Computed values

(110)-oriented tetragonal Rh5Pt surface in P4/mmm, 7.6 Å slab; GGA-PBEsol; density of states within about 0.2 eV of the Fermi level 1.817 states/eV per atom
(11-20)-oriented trigonal La2Pt3NiIn2 surface in P3m1, 11.4 Å slab; BEEF-vdW; density of states within about 0.2 eV of the Fermi level 0.517 states/eV per atom